With r2SCAN on HSE06 geometries, we obtain for Al on Si's site next to a vacancy of Si in diamond cubic Si (Fd-3m) (charge -2, spin 1/2, about C2h symmetry, nucleus: Si with 4 Si at 2.34 to 2.37 Å, 2.36 Å from the atom with the most spin, mean of 4 alike) (remark: the isotropic part lacks core polarization) an isotropic ²⁹Si hyperfine coupling a of -4.68 MHz and an axial ²⁹Si hyperfine coupling b (A∥ = a + 2b) of -2.67 MHz.